ScVPd6 [P4/mmm]
functional: r²SCAN
volume per atom: 15 Å^3/atom

CsN3O4 [Pca21]
functional: r²SCAN
volume per atom: 16 Å^3/atom

cubic ScPdAg2 [F-43m]
functional: r²SCAN
volume per atom: 17 Å^3/atom

monoclinic C13H11NOS [P2_1]
functional: r²SCAN+rVV10
volume per atom: 10 Å^3/atom

orthorhombic SrIrGa4 [Pmma]
functional: r²SCAN
volume per atom: 19 Å^3/atom

CoRuP [F-43m]
functional: r²SCAN
volume per atom: 13 Å^3/atom

ZrFe2GeC [Cmcm]
functional: r²SCAN
volume per atom: 13 Å^3/atom

orthorhombic Sr2Pd2ZnAl [Ibam]
functional: r²SCAN
volume per atom: 24 Å^3/atom